DFT results

r2SCAN+rVV10 gives an O atom (in CHO2; bonded to C; accepting 2 H bonds from O) of reacted HCOOH (split into CHO2 (on Zn) and H (on O)) on hydroxylated wurtzite ZnO(101̄0) bearing terminal OH, bridging OH and H₂O at 3.0, 3.0 and 3.0 per nm² respectively (θ = 0.75 nm⁻²) (remark: other products may be lower) an O–C bond length of 1.25 angstrom, a shortest H···acceptor distance among hydrogen bonds accepted from O of 1.62 angstrom and a z coordinate relative to the highest non-hydrogen atom of the slab without adsorbate of 0.8 angstrom.